When a Zn atom occupying an Al lattice site (site 1 of 3) in PtCuAl$_{6}$ (Pmmm) (1 in every 24 substituted) is calculated with HSE06, the N(E) within ~0.4 eV of E$_{F}$ is 0.318 states/eV per atom.

When PtCo$_{2}$Ir$_{2}$Al$_{5}$ (Cm) is calculated with r²SCAN, the average volume per atom is 12.9 Å^3/atom.